Calculated properties

We ran DFT-HSE06 on a Ti atom occupying a B lattice site (TiB) in hexagonal BN and found that its minimum Ti–N interatomic distance in charge state +1 is 1.80 Å, its off-centre displacement of the Ti atom at charge +1 is 0.96 Å, its minimum Ti–N interatomic distance in charge state 0 is 1.88 Å, its off-centre displacement of the Ti atom at charge 0 is 1.13 Å, its minimum Ti–N interatomic distance in charge state -1 is 1.93 Å and its off-centre displacement of the Ti atom at charge -1 is 1.26 Å.

We ran DFT-HSE06 on a Ti atom occupying an Al lattice site (TiAl) in Al7GaN8 (space group #8) (an ordered alloy, on the 4b site with 4 N neighbours at a mean 1.89 Å) and found that its minimum Ti–N interatomic distance in charge state +1 is 1.90 Å, its off-centre displacement of the Ti atom at charge +1 is 0.03 Å, its minimum Ti–N interatomic distance in charge state 0 is 1.95 Å, its off-centre displacement of the Ti atom at charge 0 is 0.10 Å, its minimum Ti–N interatomic distance in charge state -1 is 2.05 Å and its off-centre displacement of the Ti atom at charge -1 is 0.21 Å.